Computed values

| Formula | Space group | Functional | Result |
|---|---|---|---|
| fibrous red P | - | r2SCAN with spin–orbit coupling | undoped Seebeck coefficient (best conducting, 900 K) -458 μV/K; undoped Seebeck coefficient (third, 900 K) 542 μV/K |
| Sc2Pt3Si2 | Pbam | HSE06 with spin–orbit coupling | undoped Seebeck coefficient (c, 300 K) 9 μV/K |
| BaSrZnAs2 | Cmc2_1 | HSE06 with spin–orbit coupling | undoped Seebeck coefficient (b, 600 K) 8 μV/K |
| sulvanite-type Cu3VTe4 | - | HSE06 with spin–orbit coupling | undoped Seebeck coefficient (600 K) 458 μV/K; undoped Seebeck coefficient (900 K) 369 μV/K |
| La2GaN3 | C2/c | r2SCAN with spin–orbit coupling | undoped Seebeck coefficient (900 K) -311 μV/K |
| Sc2Te3 | P2_1/m | HSE06 with spin–orbit coupling | undoped Seebeck coefficient (best conducting, 600 K) -2 μV/K |
| Ba2Ge | Pnma | HSE06 with spin–orbit coupling | undoped Seebeck coefficient (900 K) -45 μV/K |
| HoRh3C | Pm-3m | HSE06 | undoped Seebeck coefficient (300 K) -5 μV/K |